Computed values

Crystal  Space group  Case  Functional  Remark  Result
quartz-type germanium(IV) oxide  -  complex of nitrogen replacing oxygen and nitrogen replacing oxygen, charge +1, C1 symmetry, local vibrational mode: the 5th highest of 5, in a phonon gap  DFT-r2SCAN  its lab check passed, but had no case like this  ¹⁴N → ¹⁵N isotope shift of the harmonic frequency with both defect N atoms substituted -7.4 cm-1
ferroelectric orthorhombic hafnium(IV) oxide  -  complex of the hydrogen interstitial and carbon replacing oxygen, charge +3, at a 3-fold site of O, C1 symmetry, local vibrational mode: the 2nd highest of 5, a bend or wag of H across its bond to C  DFT-r2SCAN  -  deuterium isotopic shift Δν in the harmonic approximation (D substituted for the defect H) -362.0 cm-1; harmonic isotopic frequency ratio ω_H/ω_D (D substituted for the H atom of the defect) 1.361; harmonic vibrational frequency shift on substituting ¹³C for the defect's ¹²C -1.2 cm-1
wurtzite gallium mononitride  -  complex of silicon replacing gallium and indium replacing gallium, charge +1, C1 symmetry, local vibrational mode: the 7th highest of 7, in a phonon gap  DFT-r2SCAN  its lab check passed, but had no case like this  harmonic vibrational frequency shift on substituting ³⁰Si for the defect's ²⁸Si -5.6 cm-1; Δω_harm (¹⁴N → ¹⁵N at an N site 1.79 Å from the defect Si) -1.8 cm-1
hafnium zirconate  Pc  complex of interstitial oxygen and silicon replacing hafnium, polar orthorhombic phase, Hf and Zr in alternate (001) planes, charge -2, at a 3-fold site of O, C1 symmetry, local vibrational mode: the 2nd highest of 3 found about its light atoms, mainly a stretch of O-Si  DFT-r2SCAN  its lab check passed, but had no case like this; may lie within the host's longitudinal optical band  harmonic ¹⁶O → ¹⁸O isotope shift for the defect O atom -3.1 cm-1; harmonic vibrational frequency shift on substituting ³⁰Si for the defect's ²⁸Si -7.2 cm-1; Δω_harm (¹⁶O → ¹⁸O at an O site 1.67 Å from the defect Si) -13.2 cm-1